Calculated properties

SiO2, recoiling Si atom, α-quartz structure, bonded to 4 O, 180-atom cell at 0 K, kicked about 3° off [10-10], 50° from pointing at a bonded neighbour, on a line that passes 1.0 Å from the O atom 4.0 Å ahead, one trajectory after a recoil of 61.6 eV by r2SCAN molecular dynamics -> residual misplaced atom count (interstitial, shifted or anti-site) 12, number of same-species replacements 0.00, final distance of the primary recoil atom from its original lattice site 5.6 angstrom
Sb2Te3, tellurium recoil atom, tetradymite structure, primary knock-on atom coordinated by 3 Sb, 140-atom simulation cell at 0 K with the r2SCAN+rVV10 lattice, Miller-Bravais recoil direction [0.09 0.91 -1 0.08], 16° from the nearest bond direction, straight-line path passing 0.8 Å from the Sb atom 2.9 Å ahead, single 17.2 eV recoil event by r2SCAN molecular dynamics -> residual misplaced atom count (interstitial, shifted or anti-site) 1, number of same-species replacements 0.00, final distance of the primary recoil atom from its original lattice site 0.0 angstrom